DFT results

Calculations on Ir4NiCuGa2 in P4/mmm with GGA-PBEsol yield a cell parameter a of 4.201 Å and a cell length c of 5.944 Å.

With HISS, we obtain for a neutral Sb-on-Te antisite (6-fold site) in a sheet of Bi2Sb2Se3Te3 (20-atom cell) an E_vac − E_VBM of 5.6 eV.